Calculated properties

With r2SCAN+rVV10, we obtain for the etch step (*Si)2(*SiCl)SiCl + Cl(g) → (*Si)(*SiCl)SiCl2 + *Si• (Cl• breaking the Si-Si back bond; biaxially strained by -2%) on Si(100)-(2×1) passivated with one Cl per dimer atom (two per dimer) (1.14 nm² supercell) (remark: the saddle may be that of another motion; without the halogen atom's spin-orbit coupling) a zero-point energy correction to the transition-state energy, relative to the separated reactants of 0.00 eV.